Computed values

With r²SCAN+rVV10, we obtain for the ligand transfer F* + Hhfac → hfac* + HF, which hands hfac to a top Hf atom (originally bonded to 6 F) on HfF4 (100) surface (simulation cell with a 1.52 nm² cross-section parallel to the surface) a length of the newly formed O-Hf bond in the product of 2.14 Å.